{"compound": "clean W(110) surface", "system": "(cyclopentadienyl)tris(dimethylamido)hafnium adsorbed on a full inhibitor layer of thiophene (bound by thiophene → C4H4S*; 2.7 per nm²), less one molecule per cell,, slab cell with a surface area of 1.48 nm²", "method": "r2SCAN+rVV10", "d_min(H_molecule–W_surface) [Å]": 2.33, "height of the precursor Hf atom above the topmost heavy atom of the undisturbed layer [Å]": 3.2, "Bader net charge of the adsorbate [e]": -0.03}
{"compound": "amorphous indium gallium zinc oxide with an atomic ratio of In:Ga:Zn = 3:1:2", "system": "96 O atoms, pristine, quenched model 6", "method": "r2SCAN with semicore states", "remark": "such values missed their lab check; a learned potential made the glass", "overall mean magnitude of the ¹⁷O NMR quadrupolar coupling C_Q [MHz]": 2.95, "mean absolute ¹⁷O quadrupolar coupling constant C_Q over the 27 sites coordinated by 3 metal atoms [MHz]": 4.39, "mean absolute ¹⁷O quadrupolar coupling constant C_Q over the 67 sites coordinated by 4 metal atoms [MHz]": 2.39}
{"compound": "bare Cu(111)", "system": "reaction HfCp(NMe2)3 → C11H22HfN3* + H* (by C-H scission; HfCp(NMe2)3 = (cyclopentadienyl)tris(dimethylamido)hafnium) at a full inhibitor layer of butylphosphonic acid (bound by BuPO3H2 → PC4H10O3* + ½ H2; 5.4 per nm²), less one molecule per cell,, 1.48 nm² cell, gas at 10 Pa", "method": "transition-state theory on optB88-vdW//r2SCAN+rVV10", "remark": "not checked against measurements; a surface atom is drawn up, over an unknown barrier; from a constrained structure, not a true saddle; the inhibitors move aside, over an unknown barrier; the reference layer relaxed to a lower form; with estimated vibrations", "decadic logarithm of the rate coefficient in s⁻¹ for reaction out of the adsorbed state at 250 °C": -11.5}
{"compound": "interstitial O atom in the vicinity of the a-SiO₂/a-InGaZnO₄ interface", "system": "6.2 Å from interface 2 on the amorphous InGaZnO₄ side, bonds to 1 In, 1 O, 1 Zn in charge state +2 and to 2 Ga, 1 In, 1 Zn in charge state -2", "method": "HSE06", "remark": "one site in one model; a metastable level; the defect moves or rebonds away from this site; this method missed its lab check; includes rebonding", "optical (vertical) transition level ε_opt(+1→0) with respect to the valence band maximum of amorphous InGaZnO₄ [eV]": 3.15, "E_rel (q: +1 → 0, after the vertical transition) [eV]": 2.03, "ΔQ (+1/0) [amu^½ Å]": 19.7}
{"compound": "H-saturated Si(100)-2×1 (two H per dimer, one on each Si)", "system": "band of the Si-N stretch of N bonded to two C and Si (mixed with the motion of the slab's own bonds; one mode per cell) at the reacting site after the step Si-H* + Hf(NEtMe)4 → Si-NEtMe* + HfH(NEtMe)3, A_cell = 1.2 nm²", "method": "r2SCAN+rVV10", "remark": "the product may have lower forms", "ν̃_harm [cm⁻¹]": 686, "vibrational wavenumber in the harmonic approximation with hydrogen exchanged for deuterium [cm⁻¹]": 623}
{"compound": "reaction NiCp2* → Ni(cyclo[CCHCHCHCH])(Cp)* + H* on Ni(111)", "method": "optB88-vdW//rev-vdW-DF2", "remark": "this method puts whole depositions too far uphill", "reaction energy at infinite separation of the adsorbed species [eV]": -1.82}
{"compound": "krypton–cesium neutral-atom pair in isolation", "system": "lowest state identified, spin-unrestricted SCF", "method": "scalar-relativistic Hartree-Fock", "remark": "unlike r2SCAN's", "number of spin-up minus spin-down electrons with the atoms 0.5 Å apart": 5, "number of spin-up minus spin-down electrons with the atoms 1 Å apart": 3, "number of spin-up minus spin-down electrons with the atoms 1.4 Å apart": 3}
{"compound": "S substituting for Si at the (111) twin boundary in MnP-type NiSi", "system": "2.63 solute atoms per nm²", "method": "r2SCAN", "minimum S-Si internuclear distance [Å]": 2.18, "minimum S-Ni internuclear distance [Å]": 2.22, "S solute Bader net charge [e]": -0.99, "Δδn (normal expansion, relative to clean GB) [Å]": 0.00}
{"compound": "4H-SiC", "space_group": "P63mc", "system": "Sc on C's site, on the 2b site with 4 Si neighbours at a mean 1.88 Å", "method": "HSE06", "shortest Sc–Si bond length, q = 0 [Å]": 2.21, "Sc dopant offset from the lattice site at q = 0 [Å]": 1.45, "shortest Sc–C bond length, q = -1 [Å]": 2.28, "Sc dopant offset from the lattice site at q = -1 [Å]": 1.38}
{"compound": "monoclinic HfO₂", "system": "O interstitial neighboring a Si substitutional on Hf (Oᵢ–Si_Hf), charge -2, at a 3-fold site of O, C1 symmetry, local vibrational mode: the 3rd highest of 3", "method": "HSE06 at r2SCAN's lattice", "remark": "its lab check passed, but had no case like this; may lie within the host's longitudinal optical band", "ν_harm [cm⁻¹]": 850}
{"compound": "ZnPd₅P", "space_group": "P4/mmm", "method": "r2SCAN + SOC + Boltzmann transport", "remark": "the same calculation in r2SCAN missed its lab check", "a-axis phonon-limited resistivity at 295 K [μΩ·cm]": 13.3, "phonon-limited electrical resistivity along c at 295 K [μΩ·cm]": 10.8, "direction-averaged phonon-limited resistivity at 295 K [μΩ·cm]": 12.4}
{"compound": "sublimation 1/2 In2(CH2SiMe3)4(OSiMe3)2(s) → InC11H31OSi3(g) (CH2SiMe3 has SMILES C[Si](C)(C)[CH2-])", "system": "molecular solid, P1̄, 2 f.u. per primitive cell", "method": "r2SCAN+rVV10//rev-vdW-DF2", "remark": "the same calculation in rev-vdW-DF2 missed its lab check on differences between like compounds", "static sublimation energy without vibrational contributions [kJ mol⁻¹]": 182.6, "molar enthalpy of sublimation at T = 298 K, taken as the electronic sublimation energy minus 2RT [kJ mol⁻¹]": 177.6}
{"compound": "Ti self-diffusion in bulk hcp Ti", "method": "PBEsol", "remark": "the same calculation in r2SCAN missed its lab check", "activation energy of diffusion, Ea, with any defect formation energy included [eV]": 2.65}
{"compound": "Ru", "space_group": "P6₃/mmc", "system": "randomly distributed Al_Ru substitutional defects, 12.0 defects per 100 lattice sites, static lattice, directionally averaged", "method": "LDA + Kubo-Greenwood on PBEsol geometries", "remark": "not checked against measurements", "electrical resistivity in the T → 0 limit [μΩ·cm]": 71.5, "residual resistivity per unit defect concentration [μΩ cm per % of sites]": 6.0}
{"compound": "amorphous InGaO_x (In/Ga = 3/1)", "system": "O atom (bonded to 2 In and 1 Ga; 4.00 Å from the defect) at an O vacancy (charge 0; the missing O was bonded to 3 In and 1 Ga; nearest metals Ga at 1.5 Å, In at 1.8 Å, In at 2.4 Å, In at 3.3 Å and Ga at 3.3 Å)", "method": "r2SCAN", "remark": "such values missed their lab check; a learned potential made the glass", "¹⁷O quadrupolar coupling constant C_Q [MHz]": 4.57, "quadrupole asymmetry parameter η": 0.57}
{"compound": "Ta(NH₂)Cl₃(ads) → Ta(NH)Cl₃(ads) + H(ads) on ε-TaN(101̄1) (N termination)", "method": "harmonic transition-state theory on r2SCAN+rVV10//rev-vdW-DF2", "remark": "the same calculation in rev-vdW-DF2 missed its lab check on barriers; the saddle is mainly another motion than the bond's breaking; further bonds break past the saddle", "log10(kf/s⁻¹) at 200 °C": 3.1, "log10(kf/s⁻¹) at 300 °C": 4.8, "log10(kf/s⁻¹) at 400 °C": 6.0, "log10 kb (s⁻¹ per site, unit coverages) at 300 °C": -5.6}
{"compound": "gaseous ZnEt(NMe2)", "system": "name: (dimethylamido)(ethyl)zinc", "method": "B2GP-PLYP-D3(BJ)//ωB97X-D3(BJ)", "remark": "not checked against measurements", "vertical ionization energy [eV]": 7.48}
{"compound": "zinc-blende SiGe", "system": "interstitial H atom (Hᵢ), an ordered alloy, charge +1, C3v symmetry, local vibrational mode: the 2nd highest of 3, mostly of atoms other than the defect's H, in a phonon gap", "method": "r2SCAN", "remark": "its lab check passed, but had no case like this", "H→D isotope shift of the defect's harmonic vibrational frequency [cm⁻¹]": -2.4, "harmonic H/D frequency ratio with the defect's H replaced by D": 1.007, "²⁸Si→³⁰Si isotope shift of the harmonic frequency for one Si atom 1.56 Å from the defect's H [cm⁻¹]": -7.3}
{"compound": "reaction BF* + H* → HF* + B* on Ir(211)", "method": "rev-vdW-DF2", "length of the breaking B-F bond in the transition state [Å]": 2.01, "F-H bond length in the transition state (forming bond) [Å]": 0.97, "magnitude of the imaginary frequency at the transition state in the rigid-slab approximation [cm⁻¹]": 94, "net Bader charge on the adsorbate in the activated complex [e]": 0.34, "ΔE_ZPE‡ for the forward reaction [eV]": 0.03}
{"compound": "CO adsorbed on the Al-terminated Al₃Ti(110) surface", "method": "RPBE//rev-vdW-DF2", "remark": "the same calculation in rev-vdW-DF2 missed its lab check on binding energies", "free energy of adsorption with harmonic vibrational contributions at 200 °C and 10 Pa [eV]": 0.34, "free energy of adsorption with harmonic vibrational contributions at 300 °C and 10 Pa [eV]": 0.56, "free energy of adsorption with harmonic vibrational contributions at 400 °C and 10 Pa [eV]": 0.79}
{"compound": "3C-SiC (F-43m) with Sb on 3.12% of the Si sites (1.5×10²¹ cm⁻³)", "system": "periodic array of neutral dopants, at the undoped r2SCAN lattice, no spin-orbit coupling", "method": "LAK on r2SCAN geometries", "remark": "not checked against measurements", "no. of mobile electrons per dopant atom": 1}
{"compound": "the gas-phase ion-pair formation e⁻ + AlH2(OtBu) → AlH2⁻ + OtBu⁺ (rearranged) + e⁻", "method": "r2SCAN-D4//ωB97X-D3(BJ)", "remark": "not checked against measurements", "thermochemical reaction threshold ΔE(0 K) [eV]": 9.73}
{"compound": "H₃O⁺-assisted hydrolytic Si–C bond rupture in aqueous medium (Si(OH)₃-CH₂SiH₃ cluster for SiC or SiCO)", "system": "no further explicit waters, etchant at 1 mol/L, direct path with no adduct", "method": "ωB97M-V/C-PCM//B3LYP-D4", "remark": "this method missed its lab check; the change with temperature is unreliable; with so few waters the separated reactants lie too high, so the etchant seems too reactive", "log₁₀(k_TST/s⁻¹) per bond (80 °C, [etchant] = 1 M)": -4.4, "log₁₀(k_TST/s⁻¹) per bond (160 °C, [etchant] = 1 M)": -1.5}
{"compound": "dissociative electron attachment to gas-phase Se(CF₃)Cl yielding Se(CF₃)⁻ + Cl", "method": "B2GP-PLYP-D3(BJ)//ωB97X-D3(BJ)", "remark": "not checked against measurements", "thermochemical reaction threshold ΔE(0 K) [eV]": -0.39}